Calculated properties

According to r²SCAN, orthorhombic Sn₃Ge₃Si₂ [Pmm2, No. 25] has an a of 4.186 Å, a b of 4.224 Å and a c-axis length of 11.96 Å.
At the r²SCAN level, Ga at the Sn position in tetragonal Cd₂SnSiAs₄ [I-4, No. 82] (substituted fraction x = 1/4) shows an a of 5.990 Å, a c-axis length of 11.47 Å, an average distance from the dopant site to its 4 nearest neighbors of 2.467 Å and a relative change in volume per atom of -1.497 %.
According to r²SCAN, Sb at the Ta position in orthorhombic TaPd₂ [Immm, No. 71] (substituted fraction x = 1/9) has an a of 2.946 Å, a b of 3.775 Å, a c-axis length of 8.472 Å, an average distance from the dopant site to its 12 nearest neighbors of 2.843 Å and a relative change in volume per atom of 1.093 %.
At the r²SCAN level, Fe substituting for Zn in LiNbO3-type ZnGeO3 [R3c] (1 in 8) shows an a of 5.025 Å, a c-axis length of 13.07 Å, an average distance from the dopant site to its 3 nearest neighbors of 2.008 Å and a relative change in volume per atom of 0.513 %.
At the r²SCAN level, tetragonal Ag₄CuIn [P4/mmm, No. 123] shows an a of 2.980 Å and a c-axis length of 11.63 Å.
According to r2SCAN+rVV10, Si substituting for Ge in GeSb4Se4 [P-3m1] (1 in 4) has an a of 4.072 Å, an average distance from the dopant site to its 6 nearest neighbors of 2.763 Å and a relative change in volume per atom of -0.085 %.
According to r²SCAN, Cr3Si-type Nb₃Al has an a of 5.180 Å, a ρ of 7.305 g/cm^3, a mean nearest-neighbour distance of 2.666 Å and a mean bond length at the Al site for 12-fold coordination of 2.896 Å. Experiment gives Nb3Al (Pm-3n) a = 5.186 Å (Cr3Si type, annealed) and a density of 7.272 g/cm³ (X-ray).
At the r2SCAN+rVV10 level, monoclinic PtPdS₄ [P2₁/c, No. 14] shows an a of 7.791 Å, a b of 5.450 Å, a c-axis length of 5.538 Å and a lattice parameter β (conventional cell) of 93.46 °.
According to r²SCAN, S substituting for P (3-fold site) in Mg3Cu2Zn2P4 [P-3m1] (1 in 12) has an a of 3.909 Å, a c-axis length of 13.61 Å, an average distance from the dopant site to its 3 nearest neighbors of 2.276 Å and a relative change in volume per atom of 0.584 %.
According to r²SCAN, Hf at the W position in hexagonal WAl₅ [P6₃22, No. 182] (substituted fraction x = 1/6) has an a of 4.894 Å, a c-axis length of 8.901 Å, an average distance from the dopant site to its 12 nearest neighbors of 2.831 Å and a relative change in volume per atom of 1.840 %.
According to r²SCAN, monoclinic InAlPAs [Cm, No. 8] has an a of 17.85 Å, a b of 4.080 Å and a c-axis length of 8.194 Å.
According to r²SCAN, Li at the Ir position in cubic Nb₃Ir [Pm-3n, No. 223] (substituted fraction x = 1/8) has an a of 5.150 Å, an average distance from the dopant site to its 12 nearest neighbors of 2.897 Å and a relative change in volume per atom of 0.001 %.
At the r²SCAN level, Zn at the Al position (next to 6 Al and 6 Mn) in orthorhombic MnAl₂ [Cmcm, No. 63] (substituted fraction x = 1/24) (remark: not the ground state) shows an a of 3.733 Å, a b of 12.01 Å, a c-axis length of 3.736 Å, an average distance from the dopant site to its 12 nearest neighbors of 2.699 Å and a relative change in volume per atom of 0.116 %.
According to r²SCAN, Si substituting for Al in Ti6RuAlC4 [P-6m2] (1 in 4) has an a of 3.047 Å, a c-axis length of 18.10 Å, an average distance from the dopant site to its 12 nearest neighbors of 2.936 Å and a relative change in volume per atom of -0.724 %.
At the r²SCAN level, Mn at the Cu position (site 1 of 2) in triclinic Cu₂InAlS₃Se [P1, No. 1] (substituted fraction x = 1/8) shows an a of 5.491 Å, a b of 5.516 Å, a c-axis length of 6.722 Å, an average distance from the dopant site to its 4 nearest neighbors of 2.436 Å and a relative change in volume per atom of 1.894 %.
According to HSE06, Tl at the Sn position in orthorhombic Na₂SnBr₄ [Cmmm, No. 65] (substituted fraction x = 1/4) has an a of 8.440 Å, a b of 12.27 Å, a c-axis length of 4.383 Å, an average distance from the dopant site to its 6 nearest neighbors of 3.232 Å and a relative change in volume per atom of 0.871 %.
According to r²SCAN, Ge at the Bi position in monoclinic CaBiS₂Cl [C2/m, No. 12] (substituted fraction x = 1/6) has an a of 13.37 Å, a b of 3.984 Å, a c-axis length of 9.991 Å, an average distance from the dopant site to its 5 nearest neighbors of 2.670 Å and a relative change in volume per atom of -0.560 %.
According to r²SCAN, Ta at the Nb position in tetragonal MgNb₂Ir₂ [P4/mbm, No. 127] (substituted fraction x = 1/12) has an a of 7.651 Å, a c-axis length of 2.956 Å, an average distance from the dopant site to its 12 nearest neighbors of 2.910 Å and a relative change in volume per atom of -0.005 %.
According to r²SCAN, trigonal RuRhCoAl₃ [P3m1, No. 156] has an a of 4.145 Å and a c-axis length of 5.084 Å.
According to r²SCAN, Li substituting for Zn (site 2 of 3) in CdZnSSe [Pmm2] (1 in 6) has an a of 4.064 Å, a b of 4.051 Å, a c-axis length of 17.44 Å, an average distance from the dopant site to its 4 nearest neighbors of 2.435 Å and a relative change in volume per atom of 0.088 %.
At the r²SCAN level, P substituting for N (6-fold site) in SrN [C2/m] (1 in 16) shows an a of 13.58 Å, a b of 3.841 Å, a c-axis length of 6.869 Å, an average distance from the dopant site to its 6 nearest neighbors of 2.880 Å and a relative change in volume per atom of 3.901 %.
According to r²SCAN, Mg2NiAg [Fm-3m] has an a of 6.332 Å.
At the r²SCAN level, Sn at the Ta position in monoclinic LaTaO₄ (x_Sn = 25%) shows an a of 7.692 Å, a b of 5.581 Å, a c-axis length of 7.841 Å, an average distance from the dopant site to its 6 nearest neighbors of 2.060 Å and a relative change in volume per atom of 0.816 %.
At the r²SCAN level, Li at the Al position in α-AgAlO₂ (substituted fraction x = 1/16) shows an a of 2.889 Å, a c-axis length of 18.23 Å, an average distance from the dopant site to its 6 nearest neighbors of 2.065 Å and a relative change in volume per atom of -0.209 %.